Computed values

According to DFT-r2SCAN, Au3Pt2Pd6 (P-1) has an average Bader volume per Pd atom of 14.7 Å³, an average Bader volume per Pt atom of 17.0 Å³ and an average Bader volume per Au atom of 16.7 Å³.
At the r²SCAN+rVV10 level, Ta2OTe4Br10 (P-1) shows an average Bader volume per Ta atom of 11.6 Å³, an average Bader volume per O atom of 13.8 Å³, an average Bader volume per Te atom of 35.7 Å³ and an average Bader volume per Br atom of 34.8 Å³.
According to r²SCAN+rVV10, Ba7Br2Cl12 (P-6) has an average Bader volume per Ba atom of 26.3 Å³, an average Bader volume per Br atom of 44.6 Å³ and an average Bader volume per Cl atom of 30.0 Å³.
At the DFT-r2SCAN level, MnCo5 (P-62m) shows an average Bader volume per Mn atom of 10.4 Å³ and an average Bader volume per Co atom of 11.4 Å³.
According to DFT-r2SCAN, ScTiTa2C4 (P2/m) has an average Bader volume per Sc atom of 8.5 Å³, an average Bader volume per Ti atom of 8.3 Å³, an average Bader volume per Ta atom of 10.7 Å³ and an average Bader volume per C atom of 12.7 Å³.
At the DFT-r2SCAN level, Ba2AgZn4Si3 (P-4m2) shows an average Bader volume per Ba atom of 25.0 Å³, an average Bader volume per Ag atom of 21.7 Å³, an average Bader volume per Zn atom of 16.7 Å³ and an average Bader volume per Si atom of 23.8 Å³.
At the DFT-r2SCAN level, Al16Pd9La2 (Immm) shows an average Bader volume per La atom of 22.1 Å³, an average Bader volume per Pd atom of 29.4 Å³ and an average Bader volume per Al atom of 9.2 Å³.
At the DFT-r2SCAN level, Ni8BP2 (C2/m) shows an average Bader volume per Ni atom of 9.9 Å³, an average Bader volume per B atom of 7.8 Å³ and an average Bader volume per P atom of 11.9 Å³.
At the DFT-r2SCAN level, Ga3RhLa3 (C2/m) shows an average Bader volume per La atom of 25.2 Å³, an average Bader volume per Rh atom of 24.4 Å³ and an average Bader volume per Ga atom of 25.2 Å³.
At the r²SCAN+rVV10 level, Mg5EuSb4 (P-3m1) shows an average Bader volume per Eu atom of 22.2 Å³, an average Bader volume per Mg atom of 7.6 Å³ and an average Bader volume per Sb atom of 53.7 Å³.
At the DFT-r2SCAN level, Y15C19 (P4/mnc) shows an average Bader volume per Y atom of 14.4 Å³ and an average Bader volume per C atom of 15.9 Å³.
According to DFT-r2SCAN, SnSc3N (Cmmm) has an average Bader volume per Sc atom of 12.6 Å³, an average Bader volume per Sn atom of 37.6 Å³ and an average Bader volume per N atom of 14.6 Å³.
According to r²SCAN+rVV10, Bi2MgSrRb2 (Pmc21) has an average Bader volume per Rb atom of 30.5 Å³, an average Bader volume per Sr atom of 22.6 Å³, an average Bader volume per Mg atom of 10.2 Å³ and an average Bader volume per Bi atom of 63.7 Å³.
According to DFT-r2SCAN, Ni5Cu5Zn2 (C2/m) has an average Bader volume per Ni atom of 11.4 Å³, an average Bader volume per Cu atom of 11.1 Å³ and an average Bader volume per Zn atom of 11.1 Å³.
According to DFT-r2SCAN, PtRh4Y5 (P4/mmm) has an average Bader volume per Y atom of 14.5 Å³, an average Bader volume per Rh atom of 25.6 Å³ and an average Bader volume per Pt atom of 27.1 Å³.
According to r²SCAN+rVV10, La4GaTe3 (P2/c) has an average Bader volume per La atom of 25.1 Å³, an average Bader volume per Ga atom of 38.3 Å³ and an average Bader volume per Te atom of 42.9 Å³.
At the DFT-r2SCAN level, Li2GeTeO6 (R3) shows an average Bader volume per Li atom of 3.2 Å³, an average Bader volume per Ge atom of 6.1 Å³, an average Bader volume per Te atom of 8.5 Å³ and an average Bader volume per O atom of 13.8 Å³.
At the DFT-r2SCAN level, Ga4AgPd3Ba2 (P-4m2) shows an average Bader volume per Ba atom of 25.3 Å³, an average Bader volume per Pd atom of 24.0 Å³, an average Bader volume per Ag atom of 21.8 Å³ and an average Bader volume per Ga atom of 18.3 Å³.
At the DFT-r2SCAN level, Ru3Mn (P63/mmc) shows an average Bader volume per Mn atom of 9.9 Å³ and an average Bader volume per Ru atom of 14.7 Å³.
At the r²SCAN+rVV10 level, TbTe (Fm-3m) shows an average Bader volume per Tb atom of 18.9 Å³ and an average Bader volume per Te atom of 38.8 Å³.
According to DFT-r2SCAN, SrPd3Ag2 (P6/mmm) has an average Bader volume per Sr atom of 18.7 Å³, an average Bader volume per Pd atom of 20.6 Å³ and an average Bader volume per Ag atom of 18.6 Å³.
According to DFT-r2SCAN, Pd3IrSc2Ge4 (P-4m2) has an average Bader volume per Sc atom of 12.2 Å³, an average Bader volume per Pd atom of 20.2 Å³, an average Bader volume per Ir atom of 20.5 Å³ and an average Bader volume per Ge atom of 16.6 Å³.
At the r²SCAN+rVV10 level, V2Pd3S8 (P-3m1) shows an average Bader volume per Pd atom of 16.8 Å³, an average Bader volume per V atom of 9.4 Å³ and an average Bader volume per S atom of 26.8 Å³.
At the DFT-r2SCAN level, La2Ni4AsP3 (P-4m2) shows an average Bader volume per La atom of 19.3 Å³, an average Bader volume per Ni atom of 12.3 Å³, an average Bader volume per As atom of 16.9 Å³ and an average Bader volume per P atom of 17.7 Å³.